First-principles data

Mg$_2$SeS (No. 115) by LDA (remark: doubtful: it includes the strain energy of another functional's geometry) -> enthalpy of mixing ΔH$_{mix}$ from the F$\bar{4}$3m end members MgSe and MgS 6.452 meV per atom